compound, symmetry, theory, remark, mixing enthalpy with respect to P63/mmc Al₂O₃ and P63/mmc In₂O₃ [meV per atom]
ordered Al₁.₅In₀.₅O₃, C2/m, PBEsol, doubtful: the cell and its end members may not have kept one structure, 72.74
ordered Al₀.₇₅In₁.₂₅O₃, Imm2, r2SCAN+D3(BJ), doubtful: it includes the strain energy of another functional's geometry, 143.9